According to PBEsol on HSE06 geometries, a N_i-Fe_Ga pair in gallium nitride (GaN) (charge 0, spin 2, about Cs symmetry, nucleus: Ga with 4 N at 1.94 to 1.96 Å, 3.18 Å from the atom with the most spin) (remark: the isotropic part lacks core polarization) has an isotropic ⁶⁹Ga hyperfine coupling a of 1.29 MHz and an axial ⁶⁹Ga hyperfine coupling b (A∥ = a + 2b) of 0.69 MHz.
According to ωB97M-V/C-PCM//B3LYP-D4 with no outer waters and a literature proton hydration energy, the deprotonation of [Ta(H2PO4)2(OH)3(H2O)] in water to give [Ta(HPO4)(H2PO4)(OH)3]⁻, H2O and H⁺ (ligand, in any protonation state: phosphate) (remark: the same calculation in ωB97M-V/SMD missed its lab check) has a pKa at 25 °C of -1.9.
At the rev-vdW-DF2 level, the H-elimination step cyclo[C(CH2CH3)CH2CH2CH2CH]* → cyclo[C(CH2CH3)CH2CH2CHCH]* + H* on an Ir(100) slab shows a C-H distance in the transition state (breaking bond) of 1.49 Å, a magnitude of the transition state's imaginary frequency (rigid slab) of 773 cm-1, a net Bader charge on the adsorbate in the transition state of -0.01 e and a zero-point correction to the forward barrier of -0.12 eV.
According to HSE06 on r2SCAN geometries, an O atom (bonded to 4 In; 2.93 Å from the defect) at an O vacancy holding one H (charge +1; as H on metal; the missing O was bonded to 4 In; nearest metals In at 2.1 Å, In at 2.1 Å, In at 2.5 Å, In at 2.9 Å and Zn at 3.7 Å) in amorphous In-Ga-Zn oxide (In:Ga:Zn = 10:1:1) (remark: such values missed their lab check; a learned potential made the glass) has a quadrupole coupling C_Q of ¹⁷O of 2.56 MHz.
According to RPBE//r2SCAN+rVV10, the etch step *TiBr + HBr(g) → *TiBr-Br + H (on 1 O) (HBr splitting its H-Br bond; once the site has reacted with 1 HBr) on tetragonal SrTiO3(001) (clean, TiO2-terminated) (1.21 nm² slab cell) (remark: not checked against measurements) has an adsorption energy before reaction (negative if bound) of -0.04 eV.
At the HSE level, a H_i-Ge_Si pair in beta-silicon nitride (spin magnetic moments of 0 and 1 μB in charge states +1 and 0, respectively) (remark: it has rearranged away from the named sites; one charge is never the lowest (negative U); one vibration describes it poorly; such values missed their lab check) shows a Huang Rhys factor (charge +1, from the geometry of charge 0) of 68, an effective phonon energy (charge +1, along the +1/0 configuration coordinate) of 45 meV and an effective phonon energy (charge 0, along the +1/0 configuration coordinate) of 41 meV.
At the CCSD(T)//ωB97X-D3(BJ) level, gaseous Si(SiMe3)F3 (name: trifluoro(trimethylsilyl)silane) (remark: not checked against measurements; the ion is at best metastable; a dipole-bound anion wouldn't show in this basis) shows an adiabatic electron affinity of -0.51 eV.
At the transition-state theory on HSE06-D3(BJ)//r2SCAN+rVV10 with a ωB97M-V cluster correction level, the reaction O-SiH2(NHtBu)* + N2O → O-SiH(NHtBu)(OH)* + N2 (oxidant's insertion; following O-H* + SiH2(NHtBu)2 → O-SiH2(NHtBu)* + tBuNH2; the grafted Si is bonded to one O of the surface) on low-cristobalite SiO2(101) carrying 4.9 single (Q³) SiOH groups per 100 Å² (A_cell = 1.63 nm²) (remark: not checked against measurements; a lower path may exist) shows a log10 of the rate of crossing the barrier in s⁻¹ (from the gas at 1 Torr, per free site, 100 °C) of -21.0, a log10 of the rate of crossing the barrier in s⁻¹ (from the gas at 1 Torr, per free site, 200 °C) of -15.9, a log10 of the rate of crossing the barrier in s⁻¹ (from the gas at 1 Torr, per free site, 300 °C) of -12.5, a log10 of the rate of crossing the barrier in s⁻¹ (from the gas at 1 Torr, per free site, 400 °C) of -10.1, a log10 of the rate constant of crossing the barrier in s⁻¹ (from the adsorbed state, 100 °C) of -14.3 and a log10 of the rate constant of crossing the barrier in s⁻¹ (from the adsorbed state, 200 °C) of -8.5.
At the HISS level, interstitial H near the SiO2/Si0.5Ge0.5(001) interface, with Si0.5Ge0.5 strained to match Si (8.6 Å deep in Si0.5Ge0.5 (interface 1), coordination 1 Ge + 1 Si in charge state +1, 1 Si in charge state -1) (remark: one site in one model; a metastable level in HSE06; includes a wider rearrangement of the stack; the same calculation in HSE06 missed its lab check) shows a transition level above valence band of Si0.5Ge0.5 (+1/0) of 0.78 eV and a transition level above valence band of Si0.5Ge0.5 (0/-1) of 0.20 eV.
According to HSE, an As dangling bond (backed by two Ga and one In) near the interface of Al2O3 on In0.5Ga0.5As(110) (1.1 Å into the In0.5Ga0.5As from interface 2, the lower (110) face of In0.5Ga0.5As against Al2O3, total charge 0, reaction: As-H → bare As + H in a nearby bond) (remark: one path at one site in one model; the bonds that change differ from those named; not checked against measurements) has a forward barrier of 0.92 eV.
According to transition-state theory on HSE06-D3(BJ)//r2SCAN+rVV10 with a CCSD(T) cluster correction, the etch step (*Ge)SiH2(OH) + HCl(g) → *GeH + SiH2Cl(OH)(g) (HCl breaking the last Si-Ge back bond) on Ge(111) surface with each topmost Ge atom bonded to one H atom (A_cell = 1.25 nm²) (remark: r2SCAN+rVV10 missed its lab check on barriers) has a log10 of the rate of crossing the barrier in s⁻¹ (from the gas at 1 Torr, per free site, 25 °C) of -20.0, a log10 of the rate of crossing the barrier in s⁻¹ (from the gas at 1 Torr, per free site, 250 °C) of -10.4, a log10 of the rate of crossing the barrier in s⁻¹ (from the gas at 1 Torr, per free site, 600 °C) of -5.2, a log10 of the rate constant of crossing the barrier in s⁻¹ (from the adsorbed state, 25 °C) of -14.3 and a log10 of the rate constant of crossing the barrier in s⁻¹ (from the adsorbed state, 250 °C) of -3.0.
According to ωB97M-V//r2SCAN+rVV10, BCl3 adsorbed on GaAs(100)-(2×2), ending in As-S pairs (coverage 0.78 per nm², intact) (remark: not checked against measurements) has an adsorption energy (negative if bound) of -0.65 eV.
According to HSE, a F_O-Be_Ga pair in monoclinic gallium oxide (charge +1, spin 1/2, on the Ga site with 4 O at a mean 1.84 Å and the O site with 3 Ga at a mean 1.91 Å, about C1 symmetry, nucleus: Ga with 4 O at 1.83 to 1.87 Å, 3.25 Å from the atom with the most spin) (remark: the isotropic part lacks core polarization) has an isotropic ⁶⁹Ga hyperfine coupling a of -24.5 MHz and an axial ⁶⁹Ga hyperfine coupling b (A∥ = a + 2b) of 0.53 MHz.
According to HSE, Li_i in YAG (YAG) (remark: a lower state may be missing; this method missed its lab check on levels) has a zero phonon line (hole capture at charge 0) of 6.04 eV, a relaxation energy (hole capture at charge 0) of 1.00 eV, a mean phonon energy (hole capture at charge 0) of 63 meV, a lower bound on the Huang Rhys factor (hole capture at charge 0) of 15.8, a classical barrier to nonradiative capture (hole capture at charge 0) of 6.38 eV and an emission peak if radiative (hole capture at charge 0) of 5.04 eV.
According to r²SCAN, the 11 non-hydroxyl O atoms (those within 4 Å of the defect) at interstitial H (charge +1; as a hydroxyl; nearest metals Zn at 2.3 Å, Zn at 2.4 Å, Zn at 2.8 Å, Zn at 2.9 Å and In at 2.9 Å) in a-In–Ga–Zn–O with cation ratio In:Ga:Zn = 1:3:6 (remark: not checked against measurements; a learned potential made the glass; without the cell's charged background, about 0.2 eV higher per unit of positive charge) has a mean initial-state O 1s binding-energy shift (relative to the same atoms without the defect) of 0.12 eV.
According to RPBE on rescaled r2SCAN geometries, a free-standing (101) slab, 0.45 nm thick, of Al3Hf (space group I4/mmm) (D0_22, 5-layer slab, both surfaces Al-terminated, cleavage plane 0.90 Å above the next Al plane, T = 300 K, transport along [1-1-1]) (remark: not checked against measurements) has a ballistic conductance per width of 4.24 G₀/nm, a ballistic conductance per cross-sectional area of 0.723 ×10¹⁵ S/m², a ratio to the bulk's ballistic conductance per area of 1.53 and a ratio to the bulk's conductivity (at the same constant relaxation time) of 1.25.
According to HSE06 on r2SCAN+rVV10 geometries, Pca2₁ ZrO2 (coherent with the (011) plane of the polar phase at +3% biaxial strain, in its own most stable orientation) (remark: not checked against measurements) has a calculated band gap of 5.49 eV.
At the r2SCAN on HSE06 geometries level, a N_O-Al_In pair in bixbyite indium oxide (space group Ia-3) (charge 0, spin 1/2, on the In site with 6 O at a mean 2.18 Å, about C1 symmetry, nucleus: N with 1 Al at 2.01 Å and 3 In at 2.16 to 2.47 Å, part of the defect and with the most spin) (remark: in a test radical the isotropic part was over 25% off the all-electron value) shows an isotropic ¹⁴N hyperfine coupling a of 47.9 MHz and an axial ¹⁴N hyperfine coupling b (A∥ = a + 2b) of 35.9 MHz.
According to HSE06 ΔSCF on r2SCAN geometries, B on C's site next to S on C's site in C (space group Fd-3m) (charge +1, atom: B with 3 C at 1.56 Å and 1 S at 1.72 Å, part of the defect) (remark: such values missed their lab check, which had only other elements; one k-point can split like atoms by about 0.3 eV) has a core-level B 1s binding-energy shift (relative to B on C's site at charge -1) of 3.15 eV.
According to r2SCAN+rVV10, the band of the C-C stretch of CH3 bonded to C (mixed with the rock of CH3 bonded to C; bend of CH bonded to two C and Ru; the lower in wavenumber of 2 such; one mode per cell) at the reacting site after the step Si-H* + Ru(EtCp)(dmpd) → Si-Ru(EtCp)* + Hdmpd (dmpd = 2,4-dimethylpentadienyl) on Si(100)-(2×1)-H phase with all dimers doubly occupied as H–Si–Si–H (1.2 nm² per periodic cell) (remark: the product may have lower forms) has a harmonic wavenumber of 988 cm-1 and a harmonic wavenumber with D in place of H of 763 cm-1.
At the RPBE on rescaled r2SCAN geometries level, a free-standing (10-10) slab, 1.2 nm thick, of niobium disilicide (NbSi2) (space group P6222) ([1-210] transport at 300 K, 17-atomic-layer slab with two Si-terminated surfaces, each cleaved 0.66 Å above the underlying Si layer) (remark: not checked against measurements) shows a ballistic conductance per width of 3.53 G₀/nm, a ballistic conductance per cross-sectional area of 0.226 ×10¹⁵ S/m², a ratio to the bulk's ballistic conductance per area of 0.638 and a ratio to the bulk's conductivity (at the same constant relaxation time) of 0.310.
At the r2SCAN+rVV10 level, the reaction Ga-O + CH3OH → Ga-OCH3 + H-O of one molecule with one Ga-O bond in amorphous InGaZnO4 (at one 1.84 Å bond picked for a low product, with the attacked Ga bonded to 4 O, and the leaving O to 2 Ga and 1 Zn at angles of 111° and 123° to the bond, with the molecule beside it, before it reacts) (remark: a learned potential made the glass; other bonds change too) shows a Bader charge of the attacked Ga of 1.88 e, a Bader charge of the leaving O of -1.30 e, a Bader charge of the molecule's O of -1.22 e and a Bader charge of the transferred H of 0.64 e.
According to LDA on r2SCAN+rVV10 geometries, the 6-cation-layer unsupported (101) slab of anatase TiO2 (space group I41/amd) (2×1 surface cell, unpassivated surfaces, 2 La_Ti and 1 V_O per 39 Å² supercell, dopants in the first (outermost) cation layer) (remark: the same calculation in r2SCAN+rVV10 missed its lab check) has a segregation energy from the film's middle (negative if favorable) of -0.395 eV per La.
According to optB88-vdW//rev-vdW-DF2, CH3 adsorbed on Ni-terminated δ-Ni2Si(100) (axes b < a < c) precovered with 22.9 Ni per nm² (slab cell with a surface area of 1.05 nm²) (remark: the same calculation in rev-vdW-DF2 missed its lab check on clean surfaces) has an adsorption energy (negative if bound) of -2.34 eV and a change in adsorption energy from the clean surface (positive if weaker) of -0.23 eV.